crystal	symmetry	system	functional	remark	result
bare Si(001)-2×1	-	band of the rock of BH2 bonded to Ge (one mode per cell) at the reacting site after the step BH3(g) → BH2* + H* (at neighbouring atoms of two dimers in one row (bare Si and bare Ge)), 2.4 nm² surface cell	r²SCAN+rVV10	the product may have lower forms	harmonic vibrational wavenumber ν̃ 624 cm⁻¹; harmonic frequency ω of the deuterated analog (D for H) 479 cm⁻¹
α-cristobalite SiO2(101) with 4.9 single silanols per nm²	-	band of the Si-O stretch of OH bonded to Si (mixed with the motion of the slab's own bonds; the higher in wavenumber of 2 such; one mode per cell) at the reacting site after the step O-H* + Mo(NtBu)2(NMe2)2 → O-Mo(NtBu)2(NMe2)* + HNMe2, 1.6 nm² cell	rev-vdW-DF2	such values missed their lab check in r2SCAN+rVV10; the product may have lower forms	harmonic vibrational wavenumber ν̃ 920 cm⁻¹
adsorbate-free α-Al2O3(0001)	-	band of the skeletal bend at Al bonded to six O (mixed with the Hf-O stretch of O bonded to three Al and Hf; antisymmetric Al-O stretch of O bonded to three Al and Hf; one mode per cell) at the reacting site after the step HfCl4 → HfCl3* + Cl*, 1.4 nm² surface cell	rev-vdW-DF2	such values missed their lab check in r2SCAN+rVV10; the product may have lower forms	harmonic vibrational wavenumber ν̃ 740 cm⁻¹
NH2/NH-terminated β-Si3N4(0001) (6.0 NH2 nm⁻², 6.0 NH nm⁻²)	-	band of the Si-N stretch of NH2 bonded to Si (mixed with the motion of the slab's own bonds; one mode per cell) at the reacting site before the step N-MoF5* + N2H4 → N-MoF4(NHNH2)* + HF (earlier: MoF6 binds at N-H and loses F as HF; one surface proton had also moved), 1.5 nm² surface cell	PBEsol	such values missed their lab check in r2SCAN+rVV10; less sure, as it couples to atoms that were held	harmonic vibrational wavenumber ν̃ 849 cm⁻¹
monoclinic HfO2	P21/c	Si–F defect pair (Si_Hf–F_i), charge -1, C1 symmetry, local vibrational mode: the highest of 4, shared by the defect's Si and F	r2SCAN	its lab check passed, but had no case like this	ω_harm 1083 cm⁻¹; harmonic wavenumber for ²⁸Si → ³⁰Si isotopic substitution at the Si atom of the defect 1066 cm⁻¹; harmonic vibrational frequency with ¹⁸O substituted for ¹⁶O at an O site 1.60 Å from the defect Si atom 1077 cm⁻¹
4H-CSi	-	Mg–Mg defect pair (Mg_Si–Mg_Si), 4H polytype, charge -1, C1 but nearly Cs symmetry, local vibrational mode: the 3rd highest of 3, mostly of atoms other than the defect's Mg, in a phonon gap	r2SCAN	its lab check passed, but had no case like this; the ground state's spin is unsure; a nearby empty level may soften the modes too much	ω_harm 651 cm⁻¹; vibrational frequency in the harmonic approximation with magnesium-26 rather than magnesium-24 in the defect center 650 cm⁻¹
Ge(110) covered with hydrogen except at the reacting site	-	band of the rock of PH2 bonded to Ge (one mode per cell) at the reacting site after the step PH3(g) → PH2* + H* (at two bonded surface atoms (bare Ge and bare Ge)), 1.4 nm² surface cell	PBEsol	the product may have lower forms	harmonic vibrational wavenumber ν̃ 643 cm⁻¹
pristine Ru(0001)	-	band of the rock of CH3 bonded to C (2 modes per cell) at the reacting site before the step Et* + H* → C2H6 (earlier: C2H6 dissociates at a bond to H), 1.0 nm² surface cell	r²SCAN+rVV10	such values missed their lab check in r2SCAN+rVV10	mean harmonic wavenumber weighted by IR intensity 1000 cm⁻¹; harmonic frequency ω of the deuterated analog (D for H) 761 cm⁻¹
gaseous LaCl2Br⁺	-	doublet, cation of: bromodichlorolanthanum	ωB97X-D3(BJ)	-	harmonic vibrational wavenumber (mode 1 of 6, in increasing order) 38 cm⁻¹; harmonic vibrational wavenumber (mode 2 of 6, in increasing order) 59 cm⁻¹; harmonic vibrational wavenumber (mode 3 of 6, in increasing order) 174 cm⁻¹; harmonic vibrational wavenumber (mode 4 of 6, in increasing order) 186 cm⁻¹; harmonic vibrational wavenumber (mode 5 of 6, in increasing order) 322 cm⁻¹; harmonic vibrational wavenumber (mode 6 of 6, in increasing order) 391 cm⁻¹
wurtzite GaN	P63mc	Al–H defect pair (Al_Ga–H_i), charge +1, Cs symmetry, local vibrational mode: the 3rd highest of 6, in a phonon gap	HSE06 at r²SCAN's lattice	its lab check passed, but had no case like this	ω_harm 508 cm⁻¹